Computed values

PBEsol on r2SCAN geometries gives Zr diffusion by exchange with a vacancy in AlOs [Pm-3m, no. 221] (Zr on an Os site next to an Os vacancy, the lowest-energy complex having Zr shifted to Al's site, μ limits set by elemental references or spontaneous vacancies, other phases excluded) (remark: the same calculation in r2SCAN missed its lab check; an upper bound; diffusion in real samples may be far faster) an activation energy for diffusion including vacancy formation in the osmium-rich limit of 4.33 eV and an activation energy for diffusion including vacancy formation in the aluminum-rich limit of 3.63 eV.

r²SCAN predicts that Nb diffusion by exchange with a vacancy in ruthenium aluminide [Pm-3m, no. 221] (Nb on an Ru site next to an Ru vacancy, the lowest-energy complex having Nb shifted to Al's site, μ limits set by elemental references or spontaneous vacancies, other phases excluded) (remark: this method missed its lab check; an upper bound; diffusion in real samples may be far faster) has an activation energy for diffusion including vacancy formation in the ruthenium-rich limit of 3.87 eV and an activation energy for diffusion including vacancy formation in the aluminum-rich limit of 2.45 eV.

r²SCAN gives Cd diffusion by exchange with a vacancy in zirconium nitride [Fm-3m, no. 225] (Zr sublattice, paired with V_Zr, rich limits at the elemental references or the onset of spontaneous vacancy formation, other compounds not considered) (remark: this method missed its lab check; diffusion in real samples may be far faster) an activation energy for diffusion including vacancy formation in the zirconium-rich limit of 6.21 eV and an activation energy for diffusion including vacancy formation in the nitrogen-rich limit of 3.99 eV.

RPBE on r2SCAN geometries predicts that Os diffusion by exchange with a vacancy in tantalum carbide [Fm-3m, no. 225] (Ta sublattice, paired with V_Ta, rich limits at the elemental references or the onset of spontaneous vacancy formation, other compounds not considered) (remark: the same calculation in r2SCAN missed its lab check; diffusion in real samples may be far faster) has an activation energy for diffusion including vacancy formation in the tantalum-rich limit of 6.69 eV and an activation energy for diffusion including vacancy formation in the carbon-rich limit of 6.28 eV.

r²SCAN predicts that Re diffusion by exchange with a vacancy in rhodium silicide [Pnma, no. 62] (Rh-substitutional, in a pair with V_Rh, axes chosen so that c > a > b, rich limits at Δμi = 0 or zero vacancy formation energy, whichever is reached first, without other compounds) (remark: this method missed its lab check; diffusion in real samples may be far faster) has an activation energy for diffusion including vacancy formation in the rhodium-rich limit of 5.76 eV and an activation energy for diffusion including vacancy formation in the silicon-rich limit of 4.07 eV.

optB86b-vdW on r2SCAN geometries gives Sb diffusion by exchange with a vacancy in osmium [P63/mmc, no. 194] (substituting for Os, as a complex with a vacant Os site) (remark: the same calculation in r2SCAN missed its lab check on differences between solutes) an activation energy of diffusion with equilibrium vacancies of 5.70 eV and an activation energy for diffusion with a frozen-in vacancy concentration of 2.39 eV.

r²SCAN gives Sc migration by the vacancy mechanism in Nb2N [P-31m] (on Nb's site, paired with a vacancy of Nb, rich limits set by the pure elements or spontaneous vacancies, ignoring other compounds) (remark: this method missed its lab check; diffusion in real samples may be far faster) an activation energy for diffusion including vacancy formation in the niobium-rich limit of 6.13 eV and an activation energy for diffusion including vacancy formation in the nitrogen-rich limit of 4.55 eV.

r²SCAN predicts that Bi diffusion by exchange with a vacancy in nickel disilicide [Fm-3m, no. 225] (Si sublattice, paired with V_Si, rich limits at the elemental references or the onset of spontaneous vacancy formation, other compounds not considered) (remark: this method missed its lab check; an upper bound; diffusion in real samples may be far faster) has an activation energy for diffusion including vacancy formation in the nickel-rich limit of 0.70 eV and an activation energy for diffusion including vacancy formation in the silicon-rich limit of 0.87 eV.

optB86b-vdW on r2SCAN geometries predicts that Bi migration by the vacancy mechanism in Mo3Si [Pm-3n] (on Mo's site, paired with a vacancy of Mo, rich limits set by the pure elements or spontaneous vacancies, ignoring other compounds) (remark: the same calculation in r2SCAN missed its lab check; an upper bound; diffusion in real samples may be far faster) has an activation energy for diffusion including vacancy formation in the molybdenum-rich limit of 3.50 eV and an activation energy for diffusion including vacancy formation in the silicon-rich limit of 3.10 eV.

RPBE on r2SCAN geometries predicts that Rh diffusion by exchange with a vacancy in dinickel silicide [Pnma, no. 62] (Ni-substitutional, in a pair with V_Ni, axes chosen so that c > a > b, rich limits at Δμi = 0 or zero vacancy formation energy, whichever is reached first, without other compounds) (remark: the same calculation in r2SCAN missed its lab check; diffusion in real samples may be far faster) has an activation energy for diffusion including vacancy formation in the nickel-rich limit of 2.15 eV and an activation energy for diffusion including vacancy formation in the silicon-rich limit of 1.38 eV.

RPBE on r2SCAN geometries predicts that vanadium diffusion by exchange with a vacancy in tungsten disilicide [I4/mmm, no. 139] (W sublattice, paired with V_W, rich limits at the elemental references or the onset of spontaneous vacancy formation, other compounds not considered) (remark: the same calculation in r2SCAN missed its lab check; may not be converged with the cell's size; an upper bound; diffusion in real samples may be far faster) has an activation energy for diffusion including vacancy formation in the tungsten-rich limit of 9.29 eV and an activation energy for diffusion including vacancy formation in the silicon-rich limit of 8.38 eV.

RPBE on r2SCAN geometries gives Ta diffusion by exchange with a vacancy in titanium diboride [P6/mmm, no. 191] (Ti sublattice, paired with V_Ti, rich limits at the elemental references or the onset of spontaneous vacancy formation, other compounds not considered) (remark: the same calculation in r2SCAN missed its lab check; may not be converged with the cell's size; diffusion in real samples may be far faster) an activation energy for diffusion including vacancy formation in the titanium-rich limit of 11.99 eV and an activation energy for diffusion including vacancy formation in the boron-rich limit of 8.88 eV.

PBEsol on r2SCAN geometries gives Y diffusion by exchange with a vacancy in titanium disilicide [Fddd, no. 70] (at a Ti lattice site with a paired Ti vacancy, cell axes ordered a < b < c, rich limits bounded by the pure elements or by spontaneously forming vacancies, no competing compounds included) (remark: the same calculation in r2SCAN missed its lab check; an upper bound; diffusion in real samples may be far faster) an activation energy for diffusion including vacancy formation in the titanium-rich limit of 7.94 eV and an activation energy for diffusion including vacancy formation in the silicon-rich limit of 5.93 eV.

optB86b-vdW on r2SCAN geometries predicts that Rh diffusion by exchange with a vacancy in tantalum disilicide [P6222, no. 180] (Ta sublattice, paired with V_Ta, rich limits at the elemental references or the onset of spontaneous vacancy formation, other compounds not considered) (remark: the same calculation in r2SCAN missed its lab check; an upper bound; a lower path may be missing; diffusion in real samples may be far faster) has an activation energy for diffusion including vacancy formation in the tantalum-rich limit of 8.13 eV and an activation energy for diffusion including vacancy formation in the silicon-rich limit of 6.77 eV.

PBEsol on r2SCAN geometries gives Be diffusion by exchange with a vacancy in zirconium [P63/mmc, no. 194] (substituting for Zr, as a complex with a vacant Zr site) (remark: the same calculation in r2SCAN missed its lab check on differences between solutes) an activation energy of diffusion with equilibrium vacancies of 3.17 eV and an activation energy for diffusion with a frozen-in vacancy concentration of 0.99 eV.

PBEsol on r2SCAN geometries predicts that Pt diffusion by exchange with a vacancy in zirconium diboride [P6/mmm, no. 191] (Zr sublattice, paired with V_Zr, rich limits at the elemental references or the onset of spontaneous vacancy formation, other compounds not considered) (remark: the same calculation in r2SCAN missed its lab check; may not be converged with the cell's size; an upper bound; diffusion in real samples may be far faster) has an activation energy for diffusion including vacancy formation in the zirconium-rich limit of 9.90 eV and an activation energy for diffusion including vacancy formation in the boron-rich limit of 6.66 eV.

optB86b-vdW on r2SCAN geometries gives Zn diffusion by exchange with a vacancy in rhodium aluminide [Pm-3m, no. 221] (Rh sublattice, paired with V_Rh, rich limits at the elemental references or the onset of spontaneous vacancy formation, other compounds not considered) (remark: the same calculation in r2SCAN missed its lab check; an upper bound; diffusion in real samples may be far faster) an activation energy for diffusion including vacancy formation in the rhodium-rich limit of 4.92 eV and an activation energy for diffusion including vacancy formation in the aluminum-rich limit of 3.18 eV.

PBEsol on r2SCAN geometries gives Sb diffusion by exchange with a vacancy in niobium disilicide [P6222, no. 180] (Si sublattice, paired with V_Si, rich limits at the elemental references or the onset of spontaneous vacancy formation, other compounds not considered) (remark: the same calculation in r2SCAN missed its lab check; diffusion in real samples may be far faster) an activation energy for diffusion including vacancy formation in the niobium-rich limit of 2.34 eV and an activation energy for diffusion including vacancy formation in the silicon-rich limit of 3.33 eV.

optB86b-vdW on r2SCAN geometries gives Sb diffusion by exchange with a vacancy in dititanium nitride [P42/mnm, no. 136] (Ti sublattice, paired with V_Ti, rich limits at the elemental references or the onset of spontaneous vacancy formation, other compounds not considered) (remark: the same calculation in r2SCAN missed its lab check; may not be converged with the cell's size; diffusion in real samples may be far faster) an activation energy for diffusion including vacancy formation in the titanium-rich limit of 4.18 eV and an activation energy for diffusion including vacancy formation in the nitrogen-rich limit of 2.01 eV.

r²SCAN gives Li diffusion by exchange with a vacancy in ruthenium monosilicide [Pm-3m, no. 221] (Ru sublattice, paired with V_Ru, rich limits at the elemental references or the onset of spontaneous vacancy formation, other compounds not considered) (remark: this method missed its lab check; an upper bound; sensitive to the numerical settings; diffusion in real samples may be far faster) an activation energy for diffusion including vacancy formation in the ruthenium-rich limit of 4.82 eV and an activation energy for diffusion including vacancy formation in the silicon-rich limit of 4.55 eV.